| formula | space group | functional | width of the transparency window above the lowest plasmon [eV] | energy width of the hyperbolic regime [eV] | chroma | CIE L* | CIELAB a* | b* color value (+ yellow, − blue) |
|---|---|---|---|---|---|---|---|---|
| CaSc3O5 | Cmcm | DFT-r2SCAN | 3.46 | 0.59 | 39 | 31 | 39 | 4 |
| In2GaO4 | Fd-3m | r²SCAN+rVV10 | 0.00 | 0.00 | 21 | 35 | 9 | 19 |